Simulation summary

| formula | symmetry | system | functional | remark | result |
|---|---|---|---|---|---|
| Co$_{2}$NiSi$_{6}$ | I4/mmm | -2% uniaxial strain along [100] | DFT-LDA | - | mean density of states in a window of roughly ±0.2 eV centred on E$_{F}$ 0.239 states/eV per atom; strain energy E$_{s}$ 3.579 meV/atom; longitudinal stress in uniaxial tension (+) or compression (−) -4.485 GPa |
| AgSrLaTeO6 | F-43m | - | GGA-PBE | - | volume 14.7 Å³ per atom |
| YC6 | Pm-3m | - | WC | - | formation energy per atom 2.01 eV per atom |
| HfV$_{2}$WN$_{2}$ | P4mm | - | PET-OMat-S (machine-learned potential) | - | volume 11.9 Å³ per atom |
| Li2NbBiO6 | R3 | -1.5% biaxial strain in the (0001) plane | HSE06@PBE | - | calculated bandgap energy 2.99 eV |
| FeCoMnNi | Pmmm | - | GGA-PBEsol | not the ground state | formation energy per atom 0.06 eV per atom |
| MgAl$_{2}$ | Fd$\bar{3}$m | - | PET-OMAD-S (machine-learned potential) | - | formation energy per atom 0.01 eV per atom |
| Pt$_{2}$Ni$_{2}$SiGe$_{3}$ | Pm | +3% biaxial strain in the (001) plane | GGA-PBEsol | - | volume 14.7 Å³ per atom |
| KScSn2O6 | Amm2 | - | GGA-PBE | - | hole conductivity effective mass (directional harmonic mean) 1.629 mₑ |
| ZnAl$_{2}$O$_{4}$ spinel | - | -1.5% biaxial strain in the (001) plane | GLLB-SC | - | electron effective mass 0.39 mₑ |
| SrSc$_{2}$HfO$_{6}$ | Imm2 | +1.5% biaxial strain in the (001) plane | MACE-MPA-0+D3(BJ) (machine-learned potential) | - | volume 13.0 Å³ per atom |
| LiPt$_{6}$Mg | P4/mmm | - | PET-OMAD-S (machine-learned potential) | - | bulk modulus B 179 GPa |